| crystal | case | theory | remark | result |
|---|---|---|---|---|
| clean Cu(100) single-crystal surface | ordered monolayer of the amine C4H11N (R-NH2 → RNH2*, R = butyl), 5.26 × 10¹⁴ molecules/cm², 2 per cell | rev-vdW-DF2 | not checked against measurements | reaction energy per molecule relative to the uncoated surface and gas-phase molecules (negative = favorable) -0.83 eV; reaction energy per unit area relative to the uncoated surface and gas-phase molecules (negative = favorable) -4.4 eV/nm²; work function of the surface without the monolayer 4.81 eV |
| clean Ir(111) single-crystal surface | ordered monolayer of the thiol C8H18S (R-SH → RS* + ½ H2, R = octyl), 4.49 × 10¹⁴ molecules/cm², 2 per cell | BEEF-vdW on rev-vdW-DF2 geometries | not checked against measurements; a thicker slab probably binds a little more strongly | reaction energy per molecule relative to the uncoated surface and gas-phase molecules (negative = favorable) -1.80 eV |
| clean W(110) single-crystal surface | ordered monolayer of the phosphonic acid C12H24F3O3P (R-PO(OH)2 → RPO3H* + ½ H2, R = 12,12,12-trifluorododecyl), 4.04 × 10¹⁴ molecules/cm², 2 per cell | optB88-vdW on rev-vdW-DF2 geometries | not checked against measurements | reaction energy per molecule relative to the uncoated surface and gas-phase molecules (negative = favorable) -4.15 eV |
| adsorbate-free monoclinic ZrO2(-111) surface | ordered monolayer of the thiol C8H18S (R-SH → RS* + H*, R = octyl, H* on a surface anion), 4.51 × 10¹⁴ molecules/cm², 2 per cell | r²SCAN+rVV10 on rev-vdW-DF2 geometries | not checked against measurements; protons moved, so the layer isn't quite the equation's product | reaction energy per molecule relative to the uncoated surface and gas-phase molecules (negative = favorable) -1.81 eV |
| bare (100) surface of TiN | ordered monolayer of the thiol C2H6S (R-SH → RS* + ½ H2, R = ethyl), 4.48 × 10¹⁴ molecules/cm², 2 per cell | r²SCAN+rVV10 on rev-vdW-DF2 geometries | not checked against measurements | reaction energy per molecule relative to the uncoated surface and gas-phase molecules (negative = favorable) -1.39 eV; work function of the surface without the monolayer 2.78 eV |
| clean Ru(0001) single-crystal surface | ordered monolayer of the thiol C12H23F3S (R-SH → RS* + ½ H2, R = 12,12,12-trifluorododecyl), 3.17 × 10¹⁴ molecules/cm², 1 per cell | optB88-vdW on rev-vdW-DF2 geometries | not checked against measurements | reaction energy per molecule relative to the uncoated surface and gas-phase molecules (negative = favorable) -3.52 eV |
| adsorbate-free monoclinic HfO2(-111) surface | ordered monolayer of the sulfonic acid C6H6O3S (R-SO3H → RSO3* + H*, R = phenyl, H* on a surface anion), 4.58 × 10¹⁴ molecules/cm², 2 per cell | optB88-vdW on rev-vdW-DF2 geometries | not checked against measurements | reaction energy per molecule relative to the uncoated surface and gas-phase molecules (negative = favorable) -2.83 eV |
| bare Co(0001) | ordered monolayer of the amine C12H27N (R-NH2 → RNH2*, R = dodecyl), 4.76 molecules per nm², 1 per cell | rev-vdW-DF2 | not checked against measurements | reaction energy per molecule relative to the uncoated surface and gas-phase molecules (negative = favorable) -1.70 eV; reaction energy per unit area relative to the uncoated surface and gas-phase molecules (negative = favorable) -8.1 eV/nm²; work function of the surface without the monolayer 5.23 eV |
| bare Mo(110) | ordered monolayer of the thiol C12H10S (R-SH → RS* + ½ H2, R = biphenyl-4-yl), 4.09 molecules per nm², 2 per cell | rev-vdW-DF2 | not checked against measurements | reaction energy per molecule relative to the uncoated surface and gas-phase molecules (negative = favorable) -3.10 eV; reaction energy per unit area relative to the uncoated surface and gas-phase molecules (negative = favorable) -12.7 eV/nm²; work function of the surface without the monolayer 4.84 eV |
| bare anatase TiO2(101) | ordered monolayer of the phosphonic acid C12H27O3P (R-PO(OH)2 → RPO3H* + H*, R = dodecyl, H* on a surface anion), 3.45 molecules per nm², 2 per cell | BEEF-vdW on rev-vdW-DF2 geometries | not checked against measurements | reaction energy per molecule relative to the uncoated surface and gas-phase molecules (negative = favorable) -2.39 eV |
| clean Au(111) single-crystal surface | ordered monolayer of the carboxylic acid C19H38O2 (R-COOH → RCOO* + ½ H2, R = octadecyl), 3.92 × 10¹⁴ molecules/cm², 2 per cell | BEEF-vdW on rev-vdW-DF2 geometries | not checked against measurements; without the herringbone reconstruction | reaction energy per molecule relative to the uncoated surface and gas-phase molecules (negative = favorable) -0.33 eV; work function of the surface without the monolayer 5.39 eV |
| bare monoclinic WO3(001) | ordered monolayer of the amine C6H7N (R-NH2 → RNH2*, R = phenyl), 3.69 molecules per nm², 2 per cell | rev-vdW-DF2 | not checked against measurements | reaction energy per molecule relative to the uncoated surface and gas-phase molecules (negative = favorable) -1.50 eV; reaction energy per unit area relative to the uncoated surface and gas-phase molecules (negative = favorable) -5.5 eV/nm² |
| hydroxyl-covered (0001) plane of α-phase Al2O3 with 15.3 × 10¹⁴ bridging OH groups per cm² | ordered monolayer of the aminosilane C6H17NSi (O-H* + R-SiMe2(NMe2) → O-SiMe2R* + HNMe2, R = ethyl), 2.04 × 10¹⁴ molecules/cm², 2 per cell | optB88-vdW on rev-vdW-DF2 geometries | not checked against measurements | reaction energy per molecule relative to the uncoated surface and gas-phase molecules (negative = favorable) -0.75 eV |
| bare (111) surface of Cu2O | ordered monolayer of the thiol C11H22S (R-SH → RS* + H*, R = undec-10-enyl, H* on a surface anion), 3.23 × 10¹⁴ molecules/cm², 1 per cell | optB88-vdW on rev-vdW-DF2 geometries | not checked against measurements; a non-stoichiometric surface may be more stable; includes a rearrangement of the surface | reaction energy per molecule relative to the uncoated surface and gas-phase molecules (negative = favorable) -2.84 eV |
| clean Ta(110) single-crystal surface | ordered monolayer of the thiol C2H6S (R-SH → RS* + ½ H2, R = ethyl), 5.21 × 10¹⁴ molecules/cm², 2 per cell | BEEF-vdW on rev-vdW-DF2 geometries | not checked against measurements | reaction energy per molecule relative to the uncoated surface and gas-phase molecules (negative = favorable) -2.36 eV; work function of the surface without the monolayer 5.01 eV |
| bare Ag(111) | ordered monolayer of the thiol C4H10S (R-SH → RS* + ½ H2, R = butyl), 4.63 molecules per nm², 1 per cell | BEEF-vdW on rev-vdW-DF2 geometries | not checked against measurements; without the metal adatoms that real thiolates bind | reaction energy per molecule relative to the uncoated surface and gas-phase molecules (negative = favorable) -0.50 eV |